Simulation summary

Br4 F4 Pb3 Sn1 (Cm) (ε_[010] = -1.6%, uniaxial) was studied in DD-RSH-CAM+SOC, where its calculated E_g (direct) equals 3.472 eV. LaMnCoP2 (I-4m2) was studied in DFT-PBEsol, where its DOS within ~0.2 eV of E_F equals 0.707 states/eV per atom, its VRH shear modulus G equals 80.21 GPa, its Young's modulus (Voigt–Reuss–Hill average) equals 199.8 GPa, its elastic stiffness coefficient c11 equals 290.7 GPa, its elastic stiffness coefficient c12 equals 87.40 GPa and its elastic stiffness coefficient c13 equals 97.10 GPa. Within DFT-PBEsol, C1 Ti3 (Cmcm) is found to have a volume of 13.0 Å³/atom. Cd2Be4S3Se3 (P3m1) was studied in r2SCAN+rVV10, where its hole effective mass (harmonic mean over directions) equals 0.665 m_e. Within WC, TaCu (Pmmn) is found to have a DOS within ~0.2 eV of E_F of 0.479 states/eV per atom and a mean magnitude of the group velocity on the Fermi surface of 4.254 10⁵ m/s. Within r2SCAN+D3(BJ), 3R-TaSe₂ (R3m) (under 2 GPa) is found to have a DOS within ~0.2 eV of E_F of 0.751 states/eV per atom and a mean magnitude of the group velocity on the Fermi surface of 2.836 10⁵ m/s. Within r2SCAN+rVV10, Ag2 Cu1 Ni1 (P4/mmm) is found to have a ΔH_f of 0.23 eV atom⁻¹. Al1 In2 Ti2 Zr1 (I4/mmm) was studied in DFT-r2SCAN (remark: without LO-TO splitting), where its highest optical phonon frequency at Γ equals 322 cm-1.